Simulation summary

[revTPSS] W₃MoS₇Te, two-dimensional structure, -1.2% biaxial strain in its plane: computed band gap = 1.7 eV
[HSE06@PBE] α-quartz germania, +1% biaxial strain in the (10-10) plane: computed band gap = 5.0 eV [lab value: unstrained GeO2 (hexagonal, quartz type, P3121): band gap = 6.6 eV]
[GFN1-xTB (tight binding)] TaMo3S8 in P-6m2, -1% biaxial strain in the (0001) plane (remark: doubtful: it relaxed to a cell whose proportions differ from the given one's by over 8%): volume = 17 Å³ per atom
[r2SCAN meta-GGA] siderite (FeCO3) in R-3c, -1% biaxial strain in the (11-20) plane: density of states within about 0.2 eV of the Fermi level = 0.795 states/eV per atom, spin polarisation near the Fermi level = -100 %, largest spin moment on one atom = 3.667 μB [lab value: unstrained FeCO3 (calcite type, R-3c): ordered moment = 5 μB (for Fe, neutron diffraction)]
[PET-OMAD-S (machine-learned potential)] Pt (platinum) in Fm3̄m, #225, -1.5% biaxial strain in the (001) plane: energy relative to the unstrained cell = 3.229 meV/atom, mean in-plane stress, positive in tension = -2.619 GPa
[DFT (PBE)] B2 AgSc in Pm-3m: density of states within about 0.2 eV of the Fermi level = 0.858 states/eV per atom, mean Fermi velocity = 4.369 10⁵ m/s, shear modulus (Hill average) = 28.59 GPa, Young's modulus (Hill average) = 76.83 GPa, elastic constant C11 = 102.0 GPa, elastic constant C12 = 71.84 GPa
[DFT (PBE)] Ag₂ZnSnS₄ (silver zinc tin sulfide) in I4̄2m, #121, +3.6% shear strain between [110] and [001]: energy relative to the unstrained cell = 2.424 meV/atom, shear stress = 0.915 GPa
[MACE-MPA-0 (machine-learned potential)] alpha-GeTe in R3m, +1.5% biaxial strain in the (0001) plane: lowest optical phonon at the zone centre (negative if imaginary) = 98.11 cm⁻¹